{"compound": "HgAsP", "space_group": "No. 57", "system": "2/2 superlattice", "method": "PET-MAD-S 1.6 (machine-learned potential)", "remark": "doubtful: it relaxed to a cell whose proportions differ from the given one's by over 8%", "bulk modulus B [GPa]": 23}